First-principles data

LAK on r2SCAN geometries gives an O atom (bonded to 2 In and 1 Zn; 3.64 Å from the defect) at interstitial H (charge -1; as a hydroxyl; nearest metals Ga at 2.4 Å, In at 2.6 Å, In at 2.6 Å, Zn at 3.0 Å and Ga at 3.2 Å) in a-InGaZnO4 model prepared by cooling at 270 K/ps (remark: such values missed their lab check; a learned potential made the glass; it may ionize in a larger cell; metals trap two of the electrons, and in HSE06 such forms are almost never as stable as charge +1; includes a lasting rearrangement of the glass) a quadrupole coupling C_Q of ¹⁷O of 4.21 MHz.